First-principles data

crystal & space group & case & method & result \\
\hline
Zr3TiN & R-3m & C substituting for N, 1 in 7 & GGA-PBEsol & density of states within about 0.4 eV of the Fermi level 0.938 states/eV per atom \\
In4Se3S & Pm & - & HSE06+D3 & mean spacing of the layers 8.515 Å \\
orthorhombic Ni-Cu-Al compound Ni$_{6}$CuAl$_{5}$ & No. 71 & Fe substitutional on Ni (next to 6 Al, 2 Cu and 6 Ni), 16.7% Fe-doped & GGA-PBEsol & lattice constant a 4.033 Å; lattice constant b 5.666 Å; lattice constant c 12.09 Å; mean distance from the doped site to its 14 nearest neighbours 2.623 Å; change in volume per atom -0.383 % \\
tetragonal barium copper phosphide (BaCu$_{2}$P$_{2}$) & No. 129 & (100) surface, d$_{slab}$ = 8.5 Å & MACE-MPA-0 (machine-learned potential) & surface energy 0.60 J/m² \\